First-principles data

ScAl<sub>2</sub>InN<sub>4</sub> (Pmmm) by r2SCAN (remark: doubtful: the cell and its end members may not have kept one structure) → energy of mixing from Sc3InN4 and Al3InN4 in the Pmmm structure 130.5 meV/atom